When Mg$_{2}$EuH$_{6}$ [P4/mmm, #123] is calculated with r2SCAN meta-GGA, the ΔE$_{f}$ is -0.4 eV per atom.

When stannite SnZnAg$_{2}$S$_{4}$ is calculated with r²SCAN+rVV10, the bulk modulus B$_{0}$ is 65 GPa.

We ran G0W0@r²SCAN (with r²SCAN's spin-orbit coupling added) on HgAg$_{2}$GeSe$_{3}$S [Pmn2$_{1}$, #31] and found that its calculated direct QP gap (G₀W₀+SOC) is 0.63 eV and its calculated energy of the minimum direct gap above E$_{g}$ in G₀W₀ with SO coupling is 0.00 eV.

When NiBaN [Pnma, #62] is calculated with r2SCAN meta-GGA, the calculated E$_{g}$ is 0.0 eV.

When FeTiAs [P$\bar{6}$2m, #189] is calculated with r²SCAN+DMFT at 600 K with a fixed double counting, the relative DMFT spectral weight of the magnetic ions at the poorer gap edge (taken as 0 for no gap or a gap set by a wide band) is 0.00 %.

We ran r2SCAN meta-GGA on NiFe$_{3}$As$_{4}$ [Pm, #6] and found that its bulk modulus B$_{0}$ is 100 GPa.

When the AsSe$_{2}$(11$\bar{2}$) surface [C2, #5] is calculated with r2SCAN meta-GGA (remark: may be polar), the γ$_{surf}$ is 0.3 J/m².

We ran r²SCAN+rVV10 on Th2Cu2Sn [P4/mbm] and found that its bulk modulus B$_{0}$ is 95 GPa.

When Ca$_{2}$SrP$_{2}$ [P$\bar{3}$m1, #164] is calculated with diffusion Monte Carlo on cohesion (with LDA's fixed nodes, against r²SCAN+rVV10), the cohesive energy correction ΔE$_{coh}$ from diffusion quantum Monte Carlo is -0.29 eV per atom.

When the FeCuO$_{3}$(01$\bar{1}$2) surface [R$\bar{3}$, #148] is calculated with r2SCAN meta-GGA, the γ$_{surf}$ is 1.0 J/m².

When GaCa$_{3}$As$_{3}$ [Pnma, #62] is calculated with AMSET (on r²SCAN's bands), the electron mobility in the cell is 84.1 cm²/Vs and the hole drift mobility in the PV cell is 71.0 cm²/Vs.

When GeAs$_{2}$Te$_{4}$ [R$\bar{3}$m, #166] is calculated with r2SCAN meta-GGA, the ΔE$_{f}$ is 0.0 eV per atom.

When the BeLi$_{2}$I$_{4}$(110) surface [I$\bar{4}$, #82] is calculated with r²SCAN+rVV10, the γ$_{surf}$ is 0.3 J/m².

We ran HSE06 hybrid DFT on Cs$_{3}$OI [P6$_{3}$/mmc, #194] and found that its calculated E$_{g}$ is 2.9 eV.

When NaMgAs [P4/nmm] is calculated with r2SCAN meta-GGA, the shear modulus μ is 23 GPa and the modulus of elasticity in tension is 57 GPa.

We ran r2SCAN meta-GGA on SnRh$_{2}$La$_{2}$ [C2/c, #15] and found that its bulk modulus B$_{0}$ is 92 GPa.